| compound | space group | system | functional | remark | calculated band gap [eV] | measured |
|---|---|---|---|---|---|---|
| Mg2SrF6 | #162 | - | HSEsol | - | 9.2 | - |
| Hf6CN5 | #65 | (0 1 0) facet, 6.8 Å film | HSE06 | - | 0.0 | - |
| Al2Cu3 | #166 | (10-11) facet, 9.3 Å film | r2SCAN-L | - | 0.0 | bulk Al2Cu3 (δ): band gap 0 eV (metallic, no gap) |
| NaYSSe | R3m | - | HSE06 | - | 2.9 | - |
| Pt2RbSe2S | #12 | - | r²SCAN | - | 1.1 | - |
| HgPH3 | #11 | 2D form, 2 layers | HSE06 | - | 2.6 | - |
| ordered Zr0.2Ti0.8Fe | #123 | - | v2-sregTM | - | 0.0 | - |
| Ru3Co2Ir4 | #71 | - | HSE06 | - | 0.0 | - |
| CoTaTe2 | #14 | - | HSE06+D3(BJ) | - | 0.0 | - |
| AlGa2PtLa | #44 | (1 0 0) facet, 4.3 Å film | r2SCAN+SOC | - | 0.0 | - |
| In4NiPt2 | #166 | (10-11) facet, 7.2 Å film | BEEF-vdW | - | 0.0 | - |
| ZrIn2Al | I4/mmm | (100) surface, 4.1 Å film | HSE06 | - | 0.0 | - |
| Pt4Pd4Rh | #8 | - | GGA-PBEsol | - | 0.0 | - |
| mercury(II) selenide (HgSe) | #59 | (1 0 0) facet, 4.3 Å film | GGA-PBEsol | - | 1.3 | bulk HgSe (F-43m): band gap 0.0 eV (zero-gap material) |
| GaNiZr4 | #97 | (1 0 0) facet, 6.7 Å film | OFR2 | - | 0.0 | - |
| IrCoTi | #74 | - | revTPSS | - | 0.0 | - |
| Al2AgNi | #225 | - | HSE03 | - | 0.0 | - |
| Ni5Pt4 | - | (100) slab, about 8 Å thick ({110} on the underlying cubic axes), with Cu for the outermost Ni | HSEsol | - | 0.0 | - |
| molybdenum(IV) telluride (MoTe2) | #187 | 2D form, 1 layer | r2SCAN+rVV10 | - | 1.2 | MoTe2 (phase not stated): optical gap 1.1 eV (monolayer, direct gap) |
| BeMgSi2As4 | #82 | - | SCAN | - | 1.4 | - |
| AlIn4P4Sb | #8 | (11-20) facet, 8.4 Å film | HSE06 | - | 1.7 | - |
| GeSi5 | #13 | (0 1 0) facet, 10.9 Å film, hydrogen-capped | HISS | - | 2.1 | - |
| K4Ba4Hg4BiSb3 | P-43m | - | MN15-L | - | 0.8 | - |
| RuPtAl4 | R-3m | - | GGA-PBEsol | - | 0.0 | - |
| NiBiTe | P3m1 | (11-20) surface, 16.0 Å film | HSE06 | - | 0.0 | - |
| NiTa2S6 | C2/m | sheet, 1 layer | HSE06+D3(BJ) | doubtful | 0.3 | - |
| ZrHfS2Se2 | #12 | 2D form, 2 layers | r2SCAN+D3(BJ) | - | 1.0 | - |
| AuScBaS3 | #11 | (0 1 0) facet, 9.8 Å film | HSE06 | - | 2.0 | - |
| CdCa2Sb2 | #62 | - | HSE03 | - | 0.8 | - |
| BaMoO4 | P21/m | (001) surface, 14.9 Å film | HSE06 | - | 5.7 | bulk BaMoO4 (scheelite, I41/a): optical gap 4.47 eV (powder, ball-milled 30 min at 850 rpm, crystallite size 27 nm, UV-Vis absorption) |
| LiPoO2Br | #11 | (0 0 1) facet, 7.2 Å film | HSE06 | - | 2.8 | - |
| Pt2MoSi2Ge | #26 | - | HSE06 | - | 0.0 | - |